Computed values

Crystal; Functional; Result
Mo Σ9(221) GB + V_Mo (loose site); HSE06 (our DFT code, on a learned potential's structure, coarse mesh); "segregation energy per defect -0.469 eV; boundary energy 4.243 J/m²"
W Σ27(552) GB (form 2) + F_W (loose site) + H_W (tight site); PET-MAD (a learned potential); "segregation energy per defect -0.91 eV; excess volume 0.833 Å"
Σ19(331) grain boundary in Rh with substitutional F at the loose site; r2SCAN (our DFT code, on a learned potential's structure, mesh ang: 32); "segregation energy per defect -2.44 eV; boundary energy -1.21 J/m²"
C-doped Ru (31-40) GB (model 2, interstitial site 1); r2SCAN (our DFT code, on a learned potential's structure, mesh ang: 32); segregation energy per defect -1.14 eV
Σ9(221) grain boundary in Cu with substitutional S at the tight site; PET-MAD (a learned potential); "segregation energy per defect -0.24 eV; excess volume 1.03 Å"
a Σ5(310) grain boundary in Mo with S in hole 1 and S in hole 3; PET-MAD (a learned potential); "segregation energy per defect -2.13 eV; excess volume 1.78 Å"
Σ5(310) grain boundary in copper with sulfur occupying interstice 1 and oxygen replacing the host atom at the spacious site; PET-MAD (a learned potential); "segregation energy per defect -0.8 eV; boundary energy -0.33 J/m²; excess volume 1.44 Å"
Σ7(123) grain boundary in Cu with O at interstitial site 1; r2SCAN; "segregation energy per defect -0.88 eV; boundary energy 0.37 J/m²; excess volume 0.561 Å; specific resistance 0.779 fΩ m²"
Mo Σ19(116) grain boundary co-doped with C in interstitial position 3, S on the roomy Mo site and O on the tight Mo site; PET-MAD (a learned potential); "segregation energy per defect -1.30 eV; boundary energy -0.16 J/m²; excess volume 1.15 Å"
Σ13(510) GB in Mo with O_i (site 1) + O_i (site 2); r2SCAN; "segregation energy per defect -2.49 eV; excess volume 0.653 Å"
Σ7(123) grain boundary in Rh with O at interstitial site 2; r2SCAN (our DFT code, on a learned potential's structure, mesh ang: 32); segregation energy per defect -0.83 eV
a Σ5 twist (100) grain boundary in Cu with its roomy atom taken out; HSE06 (our DFT code, on a learned potential's structure, mesh ang: 32); "segregation energy per defect -0.8 eV; boundary energy 0.912 J/m²"
Σ11(113) CSL boundary in Rh with N occupying interstice 1 in a 2-fold enlarged cell; HSE06 (our DFT code, on a learned potential's structure, coarse mesh); segregation energy per defect -0.38 eV
Σ5(210) boundary in molybdenum modeled in a 2-fold cell with a roomy-site vacancy plus O and S interstitials at sites 1 and 2 respectively; r2SCAN (our DFT code, on a learned potential's structure, mesh ang: 32); segregation energy per defect -2.05 eV
Mo Σ17(530) boundary (C in interstitial void no. 2); r2SCAN (VASP, on a learned potential's structure, cutoff ev: 450, mesh ang: 32, semicore: True); segregation energy per defect -2.21 eV
a Σ5(210) grain boundary in Rh with P in hole 1 and its roomy atom taken out; r2SCAN; "segregation energy per defect -1.47 eV; excess volume 1.63 Å; specific resistance 0.752 fΩ m²"